Simulation summary

Task: estimate the scalar-relativistic r2SCAN result for an isolated neutral F–S atom pair (lowest state found, φ defined by V(r) = (Z_1Z_2e²/4πε_0r)φ(r)) (remark: not checked against measurements).
Answer: Coulomb screening factor for atoms 1.4 Å apart -0.00191